Calculated properties

Cu2ZrO3 (P-1) was studied in r²SCAN, where its ρ equals 6.45 g/cm^3, its energy relative to competing phases equals 99 meV/atom, its cohesive energy per atom equals 5.70 eV per atom and its DOS at E_F equals 0.15 per eV per atom.

Within r²SCAN, W26Ge (Im-3m) is found to have a ρ of 18.82 g/cm^3, a cohesive energy per atom of 7.78 eV per atom and a DOS at E_F of 0.348 per eV per atom.

NaMn4FeW2O12 (P1) was studied in r²SCAN+U, where its incompressibility equals 140 GPa.

Within optB86b-vdW, K₃NaBi₂ (No. 164) is found to have a magnetic moment per atom of 0.00 Bohr magnetons per atom.

Ba3MgTe4 (P-421c) was studied in r²SCAN, where its theoretical bandgap energy equals 1.90 eV.

Sr₂AlRu₂VO₁₀ (No. 5) was studied in r²SCAN, where its site magnetic moment (max.) equals 0.83 Bohr magnetons, its volume magnetization μ_0M equals 0.00 T and its E(lowest non-FM order) − E(FM) equals -160 meV per magnetic atom.

MnGeO₂(BO₃) (No. 2) was studied in r²SCAN+U (remark: the magnetic order is undecided), where its magnetic moment per atom equals 0.50 Bohr magnetons per atom.

Cu₂Be₂GeO₅ (No. 1) was studied in r²SCAN, where its V/N equals 9.4 A^3/atom.

Within r²SCAN, MgZnO₂ (No. 156) is found to have a magnetic moment per atom of 0.00 Bohr magnetons per atom.

Ga2IrO5 (C2/c) was studied in r²SCAN, where its magnetic moment per atom equals 0.00 Bohr magnetons per atom.

Mn(O₂)(OH)₂·4H₂O (No. 15) was studied in r²SCAN+U+rVV10, where its site magnetic moment (max.) equals 2.54 Bohr magnetons, its volume magnetization μ_0M equals 0.00 T and its E(lowest non-FM order) − E(FM) equals -53 meV per magnetic atom.

Within r²SCAN, the (101) surface of GdTi4Fe5 (P4/m) is found to have an E_surf of 1.77 J/m^2.